First-principles data

Calculations on an O atom (bonded to 2 In, 1 Ga and 1 Zn; 2.95 Å from the defect) at an O vacancy holding one H (charge +1; as H on metal; the missing O was bonded to 2 In and 1 Ga; nearest metals Ga at 1.8 Å, In at 2.3 Å, In at 2.4 Å, Ga at 3.3 Å and Zn at 3.4 Å) in amorphous InGaZnO4 of low density (4.75 g/cm³) with HSE06 on r2SCAN geometries (remark: such values missed their lab check; a learned potential made the glass; the sign means little, as η is near 1) yield a ¹⁷O C_Q of 2.64 MHz.
Calculations on an O atom (bonded to 2 Ga and 1 Zn at 1.86 to 1.98 Å) in amorphous gallium zinc oxide with an atomic Ga:Zn ratio of 1:1 (defect-free, quenched sample 1) with LAK on r2SCAN geometries (remark: such values missed their lab check; a learned potential made the glass) yield a ¹⁷O C_Q of 4.64 MHz.
With r²SCAN, we obtain for an O atom (bonded to 2 In, 1 Ga and 1 Zn at 1.87 to 2.24 Å) in amorphous phase of In-Ga-Zn-O with 1:3:2 cation stoichiometry (defect-free, quenched sample 2) (remark: such values missed their lab check; a learned potential made the glass) a ¹⁷O C_Q of -2.57 MHz and an asymmetry parameter of the nuclear quadrupole interaction of 0.36.
With HSE06 on r2SCAN geometries, we obtain for an O atom (bonded to 3 In; 3.09 Å from the defect) at interstitial H (charge -1; as a hydroxyl; nearest metals Zn at 2.5 Å, In at 2.6 Å, In at 2.6 Å, Zn at 2.9 Å and Ga at 3.0 Å) in amorphous In-Ga-Zn oxide (In:Ga:Zn = 2:2:1) (remark: such values missed their lab check; a learned potential made the glass; metals trap two of the electrons, and in HSE06 such forms are almost never as stable as charge +1; includes a lasting rearrangement of the glass) a ¹⁷O C_Q of 5.28 MHz.
With r²SCAN, we obtain for an O atom (bonded to 3 In and 1 Zn at 1.92 to 2.31 Å) in amorphous indium zinc oxide with an atomic In:Zn ratio of 5:1 (defect-free, quenched sample 2) (remark: such values missed their lab check; a learned potential made the glass) a ¹⁷O C_Q of -2.41 MHz and an asymmetry parameter of the nuclear quadrupole interaction of 0.82.
Calculations on an O atom (bonded to 4 In at 2.08 to 2.38 Å) in amorphous indium gallium oxide with an atomic In:Ga ratio of 3:1 (defect-free, quenched sample 3) with r2SCAN with semicore states (remark: such values missed their lab check; a learned potential made the glass) yield a ¹⁷O C_Q of 3.33 MHz.
Calculations on an O atom (bonded to 2 In, 1 Ga and 1 Zn; 3.02 Å from the defect) at an O vacancy (charge 0; the missing O was bonded to 1 In, 2 Ga and 1 Zn; nearest metals Ga at 1.5 Å, In at 1.9 Å, Zn at 2.0 Å, Ga at 2.4 Å and In at 3.2 Å) in amorphous phase of In-Ga-Zn-O with 2:1:3 cation stoichiometry with r²SCAN (remark: such values missed their lab check; a learned potential made the glass) yield a ¹⁷O C_Q of 2.75 MHz and an asymmetry parameter of the nuclear quadrupole interaction of 0.72.
Calculations on an O atom (bonded to 2 Ga and 1 Zn; 2.45 Å from the defect) at an O vacancy holding one H (charge -1; as H on metal; the missing O was bonded to 2 Ga and 2 Zn; nearest metals Ga at 1.1 Å, Ga at 1.7 Å, Zn at 2.5 Å, Ga at 3.2 Å and Zn at 3.4 Å) in amorphous Ga-Zn oxide (Ga:Zn = 2:1) with HSE06 on r2SCAN geometries (remark: such values missed their lab check; a learned potential made the glass; metals trap two of the electrons, and in HSE06 such forms are almost never as stable as charge +1; includes a lasting rearrangement of the glass) yield a ¹⁷O C_Q of 5.12 MHz.
With r²SCAN, we obtain for an O atom (bonded to 1 Ga and 2 Zn; 3.58 Å from the defect) at interstitial H (charge -1; as a hydroxyl; nearest metals Ga at 2.4 Å, Zn at 2.5 Å, Zn at 2.5 Å, Zn at 2.6 Å and Zn at 3.0 Å) in amorphous gallium zinc oxide with an atomic Ga:Zn ratio of 1:5 (remark: such values missed their lab check; a learned potential made the glass; it may ionize in a larger cell; metals trap two of the electrons, and in HSE06 such forms are almost never as stable as charge +1; includes a lasting rearrangement of the glass) a ¹⁷O C_Q of 5.15 MHz and an asymmetry parameter of the nuclear quadrupole interaction of 0.27.
With HSE06 on r2SCAN geometries, we obtain for an O atom (bonded to 1 In and 3 Zn; 3.56 Å from the defect) at interstitial H (charge -1; as a hydroxyl; nearest metals Zn at 2.2 Å, Zn at 2.4 Å, Zn at 2.4 Å, Ga at 2.6 Å and In at 2.9 Å) in amorphous phase of In-Ga-Zn-O with 1:1:4 cation stoichiometry (remark: such values missed their lab check; a learned potential made the glass; it may ionize in a larger cell; metals trap two of the electrons, and in HSE06 such forms are almost never as stable as charge +1) a ¹⁷O C_Q of -2.57 MHz.
Calculations on an O atom (bonded to 3 In; to 3 In and 1 Zn without the defect; 2.55 Å from the defect) at an O vacancy holding one H (charge -1; as H on metal; the missing O was bonded to 2 In and 2 Zn; nearest metals In at 2.2 Å, In at 2.2 Å, Zn at 2.5 Å, Zn at 2.9 Å and Zn at 3.0 Å) in amorphous phase of In-Ga-Zn-O with 2:1:2 cation stoichiometry with r²SCAN (remark: such values missed their lab check; a learned potential made the glass; it may ionize in a larger cell; metals trap two of the electrons, and in HSE06 such forms are almost never as stable as charge +1; includes a lasting rearrangement of the glass) yield a ¹⁷O C_Q of 3.92 MHz and an asymmetry parameter of the nuclear quadrupole interaction of 0.40.
Calculations on an O atom (bonded to 3 Ga at 1.84 to 2.07 Å) in amorphous In-Ga oxide (In:Ga = 1:2) (defect-free, quenched sample 1) with HSE06 on r2SCAN geometries (remark: such values missed their lab check; a learned potential made the glass) yield a ¹⁷O C_Q of -5.96 MHz.
Calculations on an O atom (bonded to 2 In and 1 Zn; 2.90 Å from the defect) at an O vacancy holding two H (charge +2; as one H on metal and a hydroxyl; the missing O was bonded to 1 In, 1 Ga and 2 Zn; nearest metals Ga at 1.8 Å, Zn at 2.1 Å, In at 2.5 Å, Zn at 2.9 Å and Zn at 3.5 Å) in amorphous phase of In-Ga-Zn-O with 4:2:3 cation stoichiometry with LAK on r2SCAN geometries (remark: such values missed their lab check; a learned potential made the glass) yield a ¹⁷O C_Q of 3.98 MHz.
Calculations on an O atom (bonded to 1 In and 2 Ga; 2.70 Å from the defect) at interstitial H (charge -1; as a hydroxyl; nearest metals Ga at 2.6 Å, Ga at 2.6 Å, Ga at 2.7 Å, Ga at 2.8 Å and Ga at 2.8 Å) in amorphous indium gallium oxide with an atomic In:Ga ratio of 1:5 with HSE06 on r2SCAN geometries (remark: such values missed their lab check; a learned potential made the glass; metals trap two of the electrons, and in HSE06 such forms are almost never as stable as charge +1; includes a lasting rearrangement of the glass) yield a ¹⁷O C_Q of 7.18 MHz.
With r²SCAN, we obtain for an O atom (bonded to 1 In and 2 Ga; 3.09 Å from the defect) at an O vacancy holding two H (charge +2; as one H on metal and a hydroxyl; the missing O was bonded to 1 In, 2 Ga and 1 Zn; nearest metals Zn at 1.8 Å, In at 2.0 Å, Ga at 2.4 Å, Ga at 2.8 Å and Ga at 3.2 Å) in amorphous phase of In-Ga-Zn-O with 1:2:1 cation stoichiometry (remark: such values missed their lab check; a learned potential made the glass; includes a lasting rearrangement of the glass) a ¹⁷O C_Q of 5.63 MHz and an asymmetry parameter of the nuclear quadrupole interaction of 0.18.
Calculations on an O atom (of a hydroxyl; neighbours Ga at 2.06 Å (which has 5 O), In at 2.25 Å (5 O); H at 0.980 Å; 0.98 Å from the defect) at interstitial H (charge -1; as a hydroxyl; nearest metals Ga at 2.5 Å, In at 2.6 Å, Ga at 2.8 Å, In at 3.2 Å and In at 3.3 Å) in amorphous indium gallium oxide with an atomic In:Ga ratio of 1:1 with r²SCAN (remark: such values missed their lab check; a learned potential made the glass; metals trap two of the electrons, and in HSE06 such forms are almost never as stable as charge +1) yield a ¹⁷O C_Q of -5.09 MHz and an asymmetry parameter of the nuclear quadrupole interaction of 0.64.
With LAK on r2SCAN geometries, we obtain for an O atom (bonded to 3 In; 3.27 Å from the defect) at an O vacancy (charge 0; the missing O was bonded to 4 In; nearest metals In at 1.8 Å, In at 2.2 Å, In at 2.9 Å, In at 3.0 Å and In at 3.1 Å) in amorphous In$_2$O$_3$ (remark: such values missed their lab check; a learned potential made the glass; it may ionize in a larger cell; includes a lasting rearrangement of the glass) a ¹⁷O C_Q of 5.00 MHz.
Calculations on an O atom (bonded to 1 In and 2 Zn; 3.61 Å from the defect) at interstitial H (charge -1; as a hydroxyl; nearest metals Zn at 2.4 Å, Zn at 2.4 Å, Zn at 2.5 Å, In at 2.8 Å and In at 2.9 Å) in amorphous phase of In-Ga-Zn-O with 3:1:2 cation stoichiometry with r²SCAN (remark: such values missed their lab check; a learned potential made the glass; metals trap two of the electrons, and in HSE06 such forms are almost never as stable as charge +1) yield a ¹⁷O C_Q of 2.70 MHz and an asymmetry parameter of the nuclear quadrupole interaction of 0.39.
With LAK on r2SCAN geometries, we obtain for an O atom (bonded to 3 In and 1 Zn at 2.02 to 2.19 Å) in amorphous phase of In-Ga-Zn-O with 10:1:1 cation stoichiometry (defect-free, quenched sample 4) (remark: such values missed their lab check; a learned potential made the glass) a ¹⁷O C_Q of -2.33 MHz.
Calculations on an O atom (bonded to 3 Ga at 1.82 to 1.91 Å) in amorphous Ga$_2$O$_3$ (defect-free, quenched sample 3) with HSE06 on r2SCAN geometries (remark: such values missed their lab check; a learned potential made the glass) yield a ¹⁷O C_Q of 3.94 MHz.
With r2SCAN with semicore states, we obtain for an O atom (bonded to 2 In and 2 Zn at 2.00 to 2.34 Å) in amorphous In-Zn oxide (In:Zn = 1:3) (defect-free, quenched sample 4) (remark: such values missed their lab check; a learned potential made the glass) a ¹⁷O C_Q of -1.57 MHz.
Calculations on an O atom (bonded to 1 In and 2 Zn at 1.91 to 2.07 Å) in amorphous phase of In-Ga-Zn-O with 1:3:6 cation stoichiometry (defect-free, quenched sample 4) with r²SCAN (remark: such values missed their lab check; a learned potential made the glass) yield a ¹⁷O C_Q of 4.71 MHz and an asymmetry parameter of the nuclear quadrupole interaction of 0.89.
Calculations on an O atom (bonded to 2 In and 2 Zn; 3.92 Å from the defect) at interstitial H (charge +1; as a hydroxyl; nearest metals Zn at 2.4 Å, In at 2.6 Å, Ga at 2.7 Å, In at 3.1 Å and In at 3.1 Å) in amorphous phase of In-Ga-Zn-O with 3:1:1 cation stoichiometry with LAK on r2SCAN geometries (remark: such values missed their lab check; a learned potential made the glass) yield a ¹⁷O C_Q of 2.08 MHz.
Calculations on an O atom (bonded to 2 In and 2 Zn; 2.93 Å from the defect) at interstitial H (charge +1; as a hydroxyl; nearest metals Zn at 2.2 Å, Zn at 2.4 Å, Zn at 2.5 Å, In at 2.6 Å and In at 2.7 Å) in amorphous indium zinc oxide with an atomic In:Zn ratio of 1:1 with r²SCAN (remark: such values missed their lab check; a learned potential made the glass; includes a lasting rearrangement of the glass) yield a ¹⁷O C_Q of 2.91 MHz and an asymmetry parameter of the nuclear quadrupole interaction of 0.40.